Computed values

Formula; Space group; Theory; Result; experimental value
A-type Y2O3; P-3m1; GGA-PBE; "C33 171.2 GPa; C44 77.21 GPa"; -
S; P3121; GGA-PBEsol; "C33 120.1 GPa; C44 7.30 GPa; ν_VRH 0.255"; S (amorphous, glassy): Poisson's ratio 0.379 (273 K)
tetragonal Cs2BrI; P4/mmm; GGA-PBE; "C33 20.93 GPa; C44 2.73 GPa"; -
trigonal Cu2InGaO4; P-3m1; PBE+D3; "C33 386.9 GPa; C44 20.86 GPa; ν_VRH 0.360; isotropic aggregate V_P 5.503 km s⁻¹; speed of sound (shear waves, polycrystal) 2.577 km s⁻¹; Debye temperature from elastic constants 371.0 K"; -